Computed values

ωB97M-V/SMD//B3LYP-D4 gives the fourth transition state in the aqueous cleavage of the Si-N bond of Si(NHSiH3)2(OH)-NHSiH3 (a cluster model of silicon nitride) by water (helped by H2SO4) (3 further explicit waters, etchant at 1 mol/L, its parts already together, associative path; at this point: Si-N breaks) a WBI of the Si–N bond to the leaving group of 0.16, a partial charge on the central Si from IAO population analysis of 1.82 e and a partial charge on the leaving nitrogen from intrinsic atomic orbital analysis of -0.98 e.
ωB97M-V/SMD//B3LYP-D4 gives the first intermediate in the aqueous cleavage of the Si-N bond of SiF3-N(SiH3)2 (a cluster model of silicon nitride) by HF with acetic acid (3 further explicit waters, etchant at 1 mol/L, its parts already together, associative path; at this point: adduct) a WBI of the Si–N bond to the leaving group of 0.74, a partial charge on the central Si from IAO population analysis of 2.00 e and a partial charge on the leaving nitrogen from intrinsic atomic orbital analysis of -1.34 e.
ωB97M-V/SMD//B3LYP-D4 gives the second transition state in the aqueous cleavage of the Si-N bond of Si(NH2)2F-NHSiH3 (a cluster model of silicon nitride) by acid hydrolysis with H3O⁺ (no further explicit waters, etchant at 1 mol/L, associative path; at this point: H transfer) a WBI of the Si–N bond to the leaving group of 0.52, a partial charge on the central Si from IAO population analysis of 1.89 e and a partial charge on the leaving nitrogen from intrinsic atomic orbital analysis of -1.09 e.
ωB97M-V/SMD//B3LYP-D4 gives the second transition state in the aqueous cleavage of the Si-N bond of Si(OH)-NH at a corner of the cage Si4(NH)6, whose other corners bear H (a cluster model of silicon nitride) by F⁻ (3 further explicit waters, etchant at 1 mol/L, associative path; at this point: H transfer) a WBI of the Si–N bond to the leaving group of 0.48, a partial charge on the central Si from IAO population analysis of 1.77 e and a partial charge on the leaving nitrogen from intrinsic atomic orbital analysis of -1.04 e.
ωB97M-V/SMD//B3LYP-D4 predicts that the second intermediate in the aqueous cleavage of the Si-N bond of Si(NHSiH3)2(OH)-NHSiH3 (a cluster model of silicon nitride) by water (helped by ethylenediamine) (3 further explicit waters, etchant at 1 mol/L, associative path; at this point: adduct) has a WBI of the Si–N bond to the leaving group of 0.67, a partial charge on the central Si from IAO population analysis of 1.72 e and a partial charge on the leaving nitrogen from intrinsic atomic orbital analysis of -1.15 e.
ωB97M-V/SMD//B3LYP-D4 predicts that the silicon nitride cluster model SiF3-NHSiH3 in the second intermediate state of its Si–N bond-breaking reaction with aqueous HF2⁻ (no further explicit waters, etchant at 1 mol/L, associative path; at this point: adduct) has a WBI of the Si–N bond to the leaving group of 0.40, a partial charge on the central Si from IAO population analysis of 2.00 e and a partial charge on the leaving nitrogen from intrinsic atomic orbital analysis of -0.94 e.
ωB97M-V/SMD//B3LYP-D4 predicts that the third transition state in the aqueous cleavage of the Si-N bond of Si(NHSiH3)2(NH2)-NH2 (a cluster model of silicon nitride) by acid hydrolysis with H3O⁺ (3 further explicit waters, etchant at 1 mol/L, associative path; at this point: 2 H transfers) has a WBI of the Si–N bond to the leaving group of 0.70, a partial charge on the central Si from IAO population analysis of 1.72 e and a partial charge on the leaving nitrogen from intrinsic atomic orbital analysis of -0.98 e.
ωB97M-V/SMD//B3LYP-D4 gives the third intermediate in the aqueous cleavage of the Si-N bond of SiF3-NHSiH3 (a cluster model of silicon nitride) by OH⁻ with N(CH3)4⁺ (3 further explicit waters, etchant at 1 mol/L, its parts already together, associative path; at this point: adduct) a WBI of the Si–N bond to the leaving group of 0.34, a partial charge on the central Si from IAO population analysis of 1.95 e, a partial charge on the leaving nitrogen from intrinsic atomic orbital analysis of -0.95 e and a new-bond Si–O Wiberg index of 0.96.
ωB97M-V/SMD//B3LYP-D4 predicts that aqueous Si(NH2)2-NH in the ring Si(NH2)2NH(SiH2NH) (before any attack on the bond shown by the dash) has a WBI of the Si–N bond to the leaving group of 0.72, a partial charge on the central Si from IAO population analysis of 1.74 e, a partial charge on the leaving nitrogen from intrinsic atomic orbital analysis of -1.22 e, a highest occupied orbital eigenvalue εH of -9.117 eV and a lowest unoccupied molecular orbital (LUMO) energy (state may be diffuse) of 0.886 eV.
ωB97M-V/SMD//B3LYP-D4 predicts that the second transition state in the aqueous cleavage of the Si-N bond of SiF3-N(SiH3)2 (a cluster model of silicon nitride) by F⁻ (3 further explicit waters, etchant at 1 mol/L, associative path; at this point: Si-O forms) has a WBI of the Si–N bond to the leaving group of 0.69, a partial charge on the central Si from IAO population analysis of 1.97 e, a partial charge on the leaving nitrogen from intrinsic atomic orbital analysis of -1.33 e and a forming-bond Si–O Wiberg index of 0.09.
ωB97M-V/SMD//B3LYP-D4 predicts that the second transition state in the aqueous cleavage of the Si-N bond of SiF3-NHSiH3 (a cluster model of silicon nitride) by NH2OH (by its O) (3 further explicit waters, etchant at 1 mol/L, associative path; at this point: H transfer) has a WBI of the Si–N bond to the leaving group of 0.79, a partial charge on the central Si from IAO population analysis of 1.97 e and a partial charge on the leaving nitrogen from intrinsic atomic orbital analysis of -1.20 e.
ωB97M-V/SMD//B3LYP-D4 gives the first intermediate in the aqueous cleavage of the Si-N bond of Si(NH2)2-NH in the ring Si(NH2)2NH(SiH2NH)3 (a cluster model of silicon nitride) by HF (3 further explicit waters, etchant at 1 mol/L, associative path; at this point: adduct) a WBI of the Si–N bond to the leaving group of 0.76, a partial charge on the central Si from IAO population analysis of 1.74 e, a partial charge on the leaving nitrogen from intrinsic atomic orbital analysis of -1.18 e and a new-bond Si–F Wiberg index of 0.43.